Calculated properties

a P42/mnm MoO2(100) contact on Pm-3m SrTiO3(100) was studied in r2SCAN+rVV10 with HSE06 band edges (remark: this method failed a lab check: a barrier's change between two metals on one substrate), where its Schottky barrier Φ_n equals 1.20 eV and its Schottky barrier Φ_p equals 2.13 eV. Within r2SCAN+rVV10 with HSE06 band edges, a P63/mcm Y5Si3(0001) contact on P63/mmc InSe(0001) (remark: this method failed a lab check: a barrier's change between two metals on one substrate) is found to have a Schottky barrier Φ_n of 0.880 eV and a Schottky barrier Φ_p of 0.242 eV. trigonal NiCuAl3 (P3m1) (partner: Al(111)) was studied in r2SCAN+rVV10, where its r2SCAN+rVV10 work of adhesion W_ad with Al(111) equals 2.34 J/m^2 and its r2SCAN+rVV10 wetting ratio with Al(111) equals 1.07. a Pbcn FeAl3Si2(001) contact on Fm-3m MgO(100), coincidence cell 2 was studied in r2SCAN+rVV10 with HSE06 band edges (remark: this method failed a lab check: a barrier's change between two metals on one substrate), where its Schottky barrier Φ_n equals 2.48 eV and its Schottky barrier Φ_p equals 4.21 eV.